Computed values

| Compound | Symmetry | Case | Method | Remark | Surface energy [J/m²] |
|---|---|---|---|---|---|
| AgAlS₂(112̄1) surface | No. 156 | - | r2SCAN+rVV10 | - | 0.71 |
| CdI2 | P21/c | (100) surface | r2SCAN+rVV10 | - | 0.09 |
| Li₂Ce₄N₄S₃(105) surface | No. 139 | - | r2SCAN+rVV10 | - | 1.04 |
| Mo3Be | Pm-3n | (110) surface | DFT (r2SCAN) | - | 2.92 |
| Ba3PdO | R-3c | (0001) surface | r2SCAN+rVV10 | - | 0.60 |
| CsLa2H2S2 | R-3m | (0001) surface | DFT (r2SCAN) | - | 0.39 |
| Pt₂ZrAl(101̄2) surface | No. 194 | - | DFT (r2SCAN) | - | 1.97 |
| Li₂BaPd₂(105) surface | No. 139 | - | DFT (r2SCAN) | perhaps lowered by a distortion | 0.73 |
| La₂Os₂Br(0001) surface | No. 187 | alt. termination | DFT (r2SCAN) | - | 0.42 |
| LaPdBi | F-43m | (110) surface | r2SCAN+rVV10 | - | 1.14 |
| ThNi₂Ge₂(001) surface | No. 139 | NM calculation | r2SCAN+rVV10 | - | 1.85 |
| Ba₃LaBi₂(100) surface | No. 63 | - | DFT (PBE) | - | 0.26 |